formula & system & theory & remark & log10 of the rate constant of crossing the barrier in s⁻¹ (100 °C) & log10 of the rate constant of crossing the barrier in s⁻¹ (200 °C) & log10 of the rate constant of crossing the barrier in s⁻¹ (300 °C) & log10 of the rate constant of crossing the barrier in s⁻¹ (400 °C) \\
\hline
α-cristobalite SiO₂(101) with 4.9 Q3 silanols (single Si-OH) per nm² & reaction O-H* + O-ZrCl3* → (O)2ZrCl2* + HCl (later ligand exchange; following O-H* + ZrCl4 → O-ZrCl3* + HCl; the grafted Zr is bonded to one O and one OH of the surface), slab model with a 1.63 nm² lateral cell & transition-state theory on ωB97M-V//r2SCAN+rVV10 & r2SCAN+rVV10 missed its lab check on barriers & 4.1 & 5.9 & 7.2 & 8.1 \\